formula; space group; system; functional; remark; formation enthalpy [eV per atom]
Ta2Pd4Au3; C2/m, #12; -; DFT-LDA; doubtful: it includes the strain energy of another functional's geometry; -0.37
Cd2Hg2ZnSe5; Cm, #8; -; TM; doubtful: it includes the strain energy of another functional's geometry; -0.37
CrAlSe3; Cmc21; -; r2SCAN+rVV10; -; -0.92
ScV2B6; P6/mmm, #191; -; SevenNet-l3i5 (machine-learned potential); -; -0.80
Cs6TeSO8F2; F-43m, #216; -; HSE; -; -1.92
Ba4Pd5Rh3Cd4; Cm; -; GGA-PBEsol; -; -0.30
PdV2Te6; C2/m, #12; free-standing 2D crystal, 1-layer; HSE06+D3(BJ); doubtful: it includes the strain energy of another functional's geometry; -0.22
Sb2S2Te; R-3m; sheet, 1 layer; r2SCAN+D3(BJ); -; -0.13
InRhF6; C2/m, #12; free-standing 2D crystal, 1-layer; r2SCAN+D3(BJ); -; -2.18
RbNaTlBi; R3m, #160; -; HSE; -; -0.32
Cu2SiO3; Cmc2_1, #36; -; LAK; doubtful: it includes the strain energy of another functional's geometry; -1.75
Hf2IrPd; Cmcm, #63; -; PET-OMat-S (machine-learned potential); -; -0.85
CaMgAuAl; C2/m, #12; -; MACE-MPA-0 (machine-learned potential); -; -0.54
Cu4Zn2Si2S6TeSe; Pm; -; vdW-DF; doubtful: it includes the strain energy of another functional's geometry; -0.47
Ti3TaIn2C2; P3m1, #156; -; HSE; doubtful: it includes the strain energy of another functional's geometry; -0.77
CdHgSeTe; Pmc21; -; r²SCAN; -; -0.43
LaZrNi2Ge2; P-3m1, #164; -; r2SCAN+rVV10; -; -0.82
Sc6Ge2PTe3; C2/m, #12; -; HSE; doubtful: it includes the strain energy of another functional's geometry; -1.33
Mg3Rh3In; R-3m; -; HSE; -; -0.66
InGaAl3P5; R3m, #160; -; LAK; doubtful: it includes the strain energy of another functional's geometry; -0.64
PdZnIn4; P4/mmm; -; HSE; doubtful: it includes the strain energy of another functional's geometry; -0.27
PdAuAgIn; I-4m2, #119; -; rVV10; doubtful: it includes the strain energy of another functional's geometry; -0.21
Sn3PtS7Te; R3m, #160; -; r²SCAN; -; -0.42
Cs2Rb4Au6SbAs3; Pm, #6; -; PET-MAD-S 1.6 (machine-learned potential); -; -0.58